Q: What does PET-OMAD-S (machine-learned potential) give for ordered Na$_{0.5}$Li$_{0.5}$Ba$_{0.5}$Ca$_{2.5}$N (space group Amm2)?
A: The volume per atom is 30.2 A^3/atom.

Q: What does HSE06@PBE give for a (100) slab of ZnSnO$_3$ (zinc metastannate) (space group C2/m) (19.0 Å thick film)?
A: The theoretical band gap is 2.24 eV.
In experiments on ZnSnO3 (phase not stated), the band gap is 3.5 eV (1e+20 carriers per cm³).

Q: What does PET-OMAD-S (machine-learned potential) give for D019 AlZr$_3$?
A: The formation energy per atom is -0.29 eV/atom.

Q: What does PBE give for a Sn-on-Ti substitution in TiSrLiH$_6$ (space group F-43m) (sublattice concentration 1/4)?
A: The M$_{tot}$ per cell is 4 μ_B and the maximum site-projected spin moment is 0.822 μ_B.

Q: What does PBE+D3(BJ) give for TiPt2S2Se4 (space group P3m1)?
A: The formation energy per atom is -0.66 eV/atom.

Q: What does PBE+D3(BJ) give for pilsenite (Bi$_4$Te$_3$)?
A: The lattice constant a is 4.447 Å and the length of lattice vector c is 41.50 Å.
As measured, Bi4Te3 (R-3m) has a = 4.43, c = 41.87 Å (laitakarite type).

Task: estimate the PBEsol result for Al3In2BN6 (space group P1).
Answer: static dielectric constant 11.2

Task: estimate the PBEsol result for epsilon-tantalum nitride (10-10) (space group P-62m) (12.0 Å thick film).
Answer: surface energy per unit area 2.98 J m-2

Task: estimate the PET-OMat-S (machine-learned potential) result for a neutral Se-on-W antisite defect in WNbS$_2$Se$_2$ (space group P-6m2) (supercell size: 24 atoms, reference: pure elements) (remark: doubtful: it includes the strain energy of another functional's geometry).
Answer: ΔE$_f$ 5.28 eV

Task: estimate the PET-OMat-S (machine-learned potential) result for GaAl3N4 (space group P3m1).
Answer: volume per atom 10.9 A^3/atom

Task: estimate the PBEsol result for the (11-20) surface of Na6SbBi (space group P-6m2) (10.7 Å film).
Answer: VBM depth below vacuum 3.45 eV

Task: estimate the r²SCAN result for the (110) surface of IrCuAl2 (space group Cmme) (8.7 Å film).
Answer: vacuum work function 4.79 eV